Simulation summary

DFT (r2SCAN) predicts that Au at the Pd position in PdCu4 (#12) (sublattice concentration 1/6) has a lattice constant a of 8.166 Å, a unit cell dimension b of 3.674 Å, a length of lattice vector c of 5.777 Å, an average nearest-neighbor distance at the 12-coordinate dopant site of 2.623 Å and a volume change per atom of 0.769 %.
vdW-DF-cx gives Cs2KHSe2O8 (#12) a m_e* of 0.64 m_e.
HSE06+D3(BJ) predicts that WSSe (#62) (remark: doubtful) has a m_e* of 0.50 m_e.
hybrid DFT (HSE06) predicts that LaIrSn(10-10) (#189) (slab thickness = 6.4 Å) has a calculated energy band gap of 0.00 eV.
r2SCAN+rVV10 gives the (010) surface of CaNi2P4 (Fddd) (9.2 Å film) an electron work function of 4.09 eV.
DFT-PBEsol gives RbMgSbBr6(11-20) (#149) (slab thickness = 7.1 Å) a γ_surf of 0.12 J/m^2.
DFT (r2SCAN) predicts that Sr2CuNiGeSi (#25) has a density ρ of 4.569 g/cm³, an avg. NN distance r_NN of 2.635 Å, a mean separation ⟨d⟩ between nickel and its 4 closest neighbors of 2.372 Å and a mean separation ⟨d⟩ between copper and its 4 closest neighbors of 2.372 Å.
HSE06+D3(BJ) gives Pt2Te3 (#166) a density of electronic states g(E) within roughly 0.4 eV on either side of the Fermi level of 0.204 states/eV per atom.
hybrid DFT (HSE06) predicts that Mg2Sc3Zr (#123) has a mean atomic volume of 23.7 Å³ per atom.
DFT-PBEsol predicts that the (10-10) surface of ZrOsAs (P-62m) (11.3 Å film) has a calculated energy band gap of 0.00 eV. When bulk ZrOsAs (C22 (Fe2P type), P-62m) is measured, the band gap is 0 eV (a metal, no gap).
HSE06+D3(BJ) predicts that SnH2F2 (#4) has a calculated lowest direct band-gap energy E_dir of 5.031 eV.
mBEEF gives InCrO3(10-11) (#148) (slab thickness = 8.6 Å) a largest on-site spin moment of 2.852 Bohr magnetons.
OFR2 gives SrRh2As2(001) (#14) (slab thickness = 12.6 Å) a density of electronic states g(E) within roughly 0.4 eV on either side of the Fermi level of 0.407 states/eV per atom.
DFT-PBEsol predicts that W at the Ca position in CaMgY2 (#99) (sublattice concentration 1/8) has a substitution energy of 2.84 eV.
DFT (r2SCAN) predicts that the (100) surface of Nb4SiBi2 (I4/mcm) (10.5 Å film) has an electron work function of 4.28 eV.
hybrid DFT (HSE06) gives a neutral Mn vacancy (site 2 of 2) in NbMn2 (#194) (36-atom simulation cell) a density of electronic states g(E) within roughly 0.4 eV on either side of the Fermi level of 0.792 states/eV per atom.
AM05 gives ScInS2(11-20) (#194) (slab thickness = 7.3 Å) (remark: doubtful: it includes the strain energy of another functional's geometry) a γ_surf of 0.57 J/m^2.
hybrid DFT (HSE06) gives LaScAl2(110) (#123) (slab thickness = 5.0 Å) a calculated energy band gap of 0.00 eV.
PET-MAD-S 1.6 (machine-learned potential) gives WIr8 (#139) a compression modulus of 277 GPa.
DFT-PBEsol predicts that MgBeHg4S6 (#8) has a mean atomic volume of 22.5 Å³ per atom.
DFT-PBEsol predicts that ZrMoWO8 (#8) has a Hill shear modulus of 20.33 GPa, a Young's modulus E in the Hill approximation of 46.10 GPa, a highest Γ-point phonon frequency of the simulation cell of 1008 1/cm, a median optical transition energy E_med of 6.348 eV, a Poisson's ratio (Hill) of 0.134 and a longitudinal sound velocity v_l (polycrystalline) of 3.259 km s⁻¹.
DFT (r2SCAN) gives W at the Zr position in Hf3ZrN2 (#164) (sublattice concentration 1/6) a lattice constant a of 6.446 Å, a length of lattice vector c of 5.161 Å, an average nearest-neighbor distance at the 3-coordinate dopant site of 2.235 Å and a volume change per atom of -1.532 %.
r2SCAN+SOC predicts that MgAu2Bi (#123) (remark: doubtful) has a density of electronic states g(E) within roughly 0.4 eV on either side of the Fermi level of 0.341 states/eV per atom.
DFT (r2SCAN) gives Fe2CoB2(101) (#127) (slab thickness = 6.3 Å) (remark: doubtful) a γ_surf of 3.01 J/m^2.